DFT results

We ran r²SCAN on ordered Si₀.₅Sn₀.₅ in Pmma and found that its volume is 26.9 A^3/atom.